## Hg$_2$Mn$_2$STe$_3$ in Pmmm, No. 47
hybrid DFT (HSE06) results
net magnetization: 1.23 μB/atom

## Mo$_2$Se$_4$Te$_2$V in P3m1, No. 156
optPBE-vdW results
DOS within ~0.2 eV of E$_F$: 0.244 states/eV per atom
spin polarization ratio near the Fermi energy: -24.14 %
largest local magnetic moment (spin contribution): 0.781 Bohr magnetons

## As$_3$B$_4$InP$_2$ in Imm2, No. 44
GFN1-xTB (tight binding) results
remark: doubtful: it relaxed to a cell whose proportions differ from the given one's by over 8%
volume: 14.2 Å3/atom

## CdPb$_3$Se$_8$Zn$_4$ in P3m1, No. 156
DFT (r2SCAN) results
enthalpy of formation: -0.64 eV atom⁻¹

## Ba2NiZn3Si2 in P3m1
DFT (PBEsol) results
remark: without LO-TO splitting
ω$_{max}$(Γ): 310 cm-1

## Fe5RhPd2 in I4/mmm
DFT (PBEsol) results
net magnetization: 1.92 μB/atom

## Al$_2$NpPd$_5$ in I4/mmm, No. 139
DFT (PBEsol) results
remark: not the ground state
net magnetization: 0.45 μB/atom

## B$_4$N$_3$P in Amm2, No. 38
DFT (r2SCAN) results
hole effective mass (harmonic mean over directions): 0.289 m0

## Cd$_2$P$_2$Yb in P$\bar{3}$m1, No. 164
DFT (PBEsol) results
theoretical density: 7.285 g/cm³
average nearest-neighbor distance: 2.655 Å
lattice parameter along the a axis: 4.228 Å
length of lattice vector c: 6.771 Å
average of the 4 shortest interatomic distances from the Cd site: 2.640 Å

## ordered K0.5Rb2.5AgBr2 in #12, -2.25% uniaxial strain along [100]
DFT (PBEsol) results
strain-induced change in total energy: 0.662 meV per atom
uniaxial normal stress (compression negative): -0.223 GPa

## AsGa$_2$O$_7$PSr in R3, No. 146
SevenNet-0+D3(BJ) (machine-learned potential) results
wavenumber of the lowest-lying optical phonon at the Brillouin zone centre (negative if imaginary): -55.76 cm-1

## Cs2Cu2HfSe4 in C2
DFT (LDA) results
remark: doubtful: it includes the strain energy of another functional's geometry
enthalpy of formation: -0.83 eV atom⁻¹

## Co$_5$Cu$_3$ in Pmm2, No. 25
DFT (PBEsol) results
enthalpy of formation: 0.14 eV atom⁻¹

## AgCu$_3$Hf$_4$In$_4$Mg$_4$ in P$\bar{4}$3m, No. 215
rMS-RPBEl results
remark: doubtful: it includes the strain energy of another functional's geometry
enthalpy of formation: -0.07 eV atom⁻¹

## CuMoF6 in R-3
N12 results
DOS within ~0.4 eV of E$_F$: 0.546 states/eV per atom
spin polarization ratio near the Fermi energy: 94.98 %
largest local magnetic moment (spin contribution): 1.072 Bohr magnetons

## Cd2HfZrN4 in P2/m
DFT (r2SCAN) results
remark: doubtful
electron band mass: 0.80 m0